| Crystal | Symmetry | Functional | Result |
|---|---|---|---|
| monoclinic strontium lead telluride (SrPb5Te6) | C2/m | HSE | calculated band gap Eg 1.55 eV |
| Fe14AlSn | Cmmm | GGA-PBEsol | bulk modulus K 175 GPa |
| monoclinic cesium palladium mercury chloride (Cs2PdHg2Cl8) | C2/m | HSE | calculated band gap Eg 3.57 eV |
| trigonal Tl3ClBr2 | P-3m1 | GGA-PBEsol | calculated min. direct gap 1.894 eV |